First-principles data

β-Si3N4, initialized in the P63 phase by rSCAN (remark: doubtful: it includes the strain energy of another functional's geometry) -> energy relative to the P31c structure -3.47 meV/atom